Calculated properties

With DFT-LDA, we obtain for rhombohedral VNbCSi in R3m, no. 160 a mean density of states in a window of roughly ±0.2 eV centred on E<sub>F</sub> of 0.893 states/eV per atom and an average Fermi velocity of 3.444 10⁵ m/s.